Calculated properties

We ran GFN1-xTB (tight binding) on WTi2SnS8 (C2/m) (-2% uniaxial strain along [001]) and found that its density of states within about 0.4 eV of the Fermi level is 0.601 states/eV per atom, its energy relative to the unstrained cell is 1.988 meV/atom and its uniaxial stress, positive in tension is -1.448 GPa.
When C36 Laves phase Co2Nb (at 10 GPa) is calculated with r2SCAN, the density of states within about 0.4 eV of the Fermi level is 1.353 states/eV per atom.
When NaLaPd10 (P6/mmm) is calculated with PBEsol, the density of states within about 0.4 eV of the Fermi level is 0.838 states/eV per atom.
We ran r2SCAN on Cr2NbHf2C5 (R3m, rhombohedral) (no spin) and found that its density of states within about 0.4 eV of the Fermi level is 0.519 states/eV per atom.
We ran AM05 on Nb5P6 (P63/mcm) (+1.5% biaxial strain in the (0001) plane) and found that its density of states within about 0.4 eV of the Fermi level is 0.458 states/eV per atom.
When Ti8CN3 (C222, orthorhombic) (at 4 GPa) is calculated with PBE, the density of states within about 0.4 eV of the Fermi level is 0.503 states/eV per atom.
When CrTiC2 (R-3m, rhombohedral) is calculated with revPBE (remark: doubtful), the density of states within about 0.4 eV of the Fermi level is 0.580 states/eV per atom.
When Ni5PtMn6 (P2/m, monoclinic) (-1.2% biaxial strain in the (010) plane) is calculated with PBE, the density of states within about 0.4 eV of the Fermi level is 0.685 states/eV per atom, the spin polarisation near the Fermi level is -37.48 %, the largest spin moment on one atom is 3.616 μB, the energy relative to the unstrained cell is 1.366 meV/atom and the mean in-plane stress, positive in tension is -1.047 GPa.